crystal & case & theory & remark & equilibrium defect charge state across the full band gap of Si$_{0.75}$Ge$_{0.25}$ [e] \\
\hline
an O vacancy near the interface of SiO2 on Si0.75Ge0.25(110) strained to Si & 3.4 Å into the amorphous SiO2 from interface 2, at a site bonded to 2 Si & HSE06 & one site in one model; shallow levels aren't counted & 0.00 \\